1. ZrZn22 (Fd-3m, #227): rev-vdW-DF2 phonon cutoff frequency ν_max, excluding LO–TO splitting 270 cm-1, phonon zero-point energy 0.022 eV per atom, molar vibrational entropy at 298 K (per mole of formula units) 976.2 J/(mol K)
2. SiBr2Cl2 adsorbate on the silicon-terminated (111) face of TiSi2 in the C54 structure: detailed balance with unit sticking on r2SCAN+rVV10//rev-vdW-DF2 (remark: the same calculation in rev-vdW-DF2 missed its lab check on binding energies) log10 k_des (s⁻¹) at 200 °C 12.8, log10 k_des (s⁻¹) at 300 °C 13.4, log10 k_des (s⁻¹) at 400 °C 13.8
3. Nb5Ga13 (Cmmm, #65), r2SCAN-optimized geometry with lattice parameters c < a < b: HSE06 average Fermi velocity 5.26 ×10⁵ m/s
4. displacement of 2 H2O from [Ni(H2O)6]²⁺(aq) by C5HF6O2⁻(aq) to form [Ni(C5HF6O2)(H2O)4]⁺(aq), ligand, in any protonation state: hexafluoroacetylacetonate: ωB97M-V/SMD//B3LYP-D4 with no outer waters (remark: this method missed its lab check; the method's mean absolute error on like measurements is 8.1 log units) common logarithm of the equilibrium binding constant at 25 °C 8.4, standard Gibbs energy of reaction (ΔrG°) at 25 °C -47.7 kJ mol⁻¹
5. (CH3)2NNH2(ads) on nitrogen-terminated ε-TaN(10-11): rev-vdW-DF2 (remark: this method missed its lab check) adsorption energy E_ads (negative = bound) -2.06 eV, reaction energy to form it from the gases CH4, NH3 and H2 1.33 eV
6. dehydrated a-SiO2 (strained, exposed Si sites, 1.4 free OH nm⁻²), C atom (in C2H6Ga; bonded to 3 H and Ga; one of 2 alike) of reacted GaMe3 (split into C2H6Ga (on O) and CH3 (on Si)), areal coverage of 0.69 per square nanometer: r2SCAN+rVV10 (remark: one small patch, and a learned potential made the glass; the surface is metastable, as it has a lower form; other products may be lower) r(C-H) 1.09 Å, r(C-Ga) 1.93 Å, vertical offset Δz from the highest non-H atom of the pre-adsorption surface 0.4 Å
7. reaction Ir(CH2CHCHCH2)(Cp)* → Ir(Cp)* + CH2CHCHCH2* on Ir(211): harmonic transition-state theory on rev-vdW-DF2 (remark: this method missed its lab check on barriers) log10(kf/s⁻¹) at 200 °C 11.8, log10(kf/s⁻¹) at 300 °C 12.1, log10(kf/s⁻¹) at 400 °C 12.3, common logarithm of the rate constant of the back reaction in s⁻¹ per site, at 300 °C and unit coverages -4.6, log10 of the probability of reaction per surface impingement from the gas at 300 °C 0.0
8. Si–O bond-breaking reaction of HF with the hafnium silicate cluster Si(OH)3-OHf(OH)3 in water, with 3 extra explicit water molecules and 1 M etchant, via an associative route: LC-ωPBE-D3(BJ)/SMD//B3LYP-D4 (remark: this method missed its lab check; includes the metal's uptake of water; the metal may hold too few waters; forms with a further bridge, which can be much lower, were left out) Gibbs energy ΔG of the post-reactive complex relative to the reactants at infinite separation (25 °C) -29.6 kJ mol⁻¹
9. 4H-SiC (P63mc), F on C's site next to N on C's site, 4H polytype, charge -1, spin 1/2, on the hexagonal site of C and the quasi-cubic site of C, about C1 symmetry, nucleus: N with 3 Si at 1.73 to 1.80 Å, part of the defect, 3.96 Å from the atom with the most spin: r2SCAN on HSE06 geometries (remark: in a test radical the isotropic part was over 25% off the all-electron value) ¹⁴N isotropic hyperfine coupling constant 0.08 MHz, dipolar hyperfine coupling T of ¹⁴N (A∥ = A_iso + 2T) 0.11 MHz
10. amorphous ternary oxide containing indium and zinc in a mole ratio of 1 to 1, H atom (of a hydroxyl; nearest O at 1.005 and 1.72 Å; its O has In at 2.09 Å (which has 5 O), Zn at 2.21 Å (5 O), In at 2.24 Å (6 O)) at interstitial H (charge +1; as a hydroxyl; nearest metals In at 2.5 Å, In at 2.7 Å, In at 2.7 Å, Zn at 2.8 Å and Zn at 2.9 Å): HSE06 on r2SCAN geometries (remark: such values missed their lab check, which had only other elements; a learned potential made the glass; includes a lasting rearrangement of the glass) ²H quadrupole coupling constant C_Q 0.185 MHz, quadrupolar asymmetry 0.12
11. AlCl3 on fluorinated α-Al2O3(0001) (5.1 terminal and 5.1 bridging F per nm²), non-dissociative adsorption, θ = 0.73 nm⁻²: HSE06-D3//r2SCAN+rVV10 (remark: not checked against measurements; counts from the monomer, though the vapour can be largely dimers) adsorption energy (negative if bound) -1.62 eV
12. In-Ga-Zn oxide (amorphous, 1:3:6 metal atomic ratio), Ga atom (with a share of the trapped electrons; neighbours O at 1.87, 1.91 and 1.96 Å; nearest metal In at 2.73 Å; 4.15 Å from the defect) at interstitial H (charge -1; as a hydroxyl; nearest metals Ga at 2.4 Å, Zn at 2.6 Å, In at 2.7 Å, In at 2.7 Å and Zn at 3.0 Å): LAK on r2SCAN geometries (remark: such values missed their lab check; a learned potential made the glass; metals trap two of the electrons, and in HSE06 such forms are almost never as stable as charge +1) ⁷¹Ga quadrupolar coupling constant C_Q 17.8 MHz, quadrupolar asymmetry 0.72
13. Si (Fd-3m, #227), Al substituting for Si at the Lomer dislocation, Burgers vector 1/2⟨110⟩, line along ⟨110⟩, glide plane (001), core structure: 5/7 ring, one defect per 15.4 Å of line: dielectric-dependent r2SCAN hybrid on r2SCAN geometries (remark: the same calculation in r2SCAN missed its lab check; the crystal between the cell's cores is strongly sheared) binding energy to the dislocation in charge state -1 (positive = attractive) 1.02 eV
14. 8-formula-unit CaTiO3 perovskite supercell with 3 Zr substituted for Ti, space group P1, single quasi-random configuration, relaxed stress-free cell: r2SCAN+rVV10 (remark: not checked against measurements) average bond length dav of Ca 2.451 Å, length of the shortest bond to any calcium atom 2.297 Å, Ca effective coordination number 7.1, maximum displacement of calcium atoms from their ideal sites 0.36 Å, average bond length dav of Zr 2.075 Å, length of the shortest bond to any zirconium atom 2.049 Å
15. bare a-InGaZnO4 surface, Cl atom (bonded to Zn, and to Zn of the surface) of intact adsorbed ZnCl2, areal coverage of 0.86 per square nanometer: PBEsol ΔSCF on r2SCAN+rVV10 geometries (remark: not checked against measurements; one small patch, and a learned potential made the glass) Cl 2p3/2 core-electron binding energy shift (ΔCEBE) relative to Cl bound to Zn in an isolated ZnCl2 molecule -1.08 eV
16. pre-reactive complex of the abstraction In(CH3)3 + OH → In(CH2)(CH3)2 + H2O in the gas phase, doublet state: PW6B95-D3(BJ)//ωB97X-D3(BJ) (remark: not checked against measurements) ΔH_298 with respect to the isolated reactants -141.5 kJ mol⁻¹